crystal; system; functional; r_min(Mo–S), charge state q = +4 [Å]; r_min(Mo–S), charge state q = +3 [Å]; r_min(Mo–S), charge state q = +2 [Å]; r_min(Mo–S), charge state q = +1 [Å]
hawleyite (CdS); interstitial Mo atom (Mo_i); r²SCAN; 2.33; 2.63; 2.62; 2.51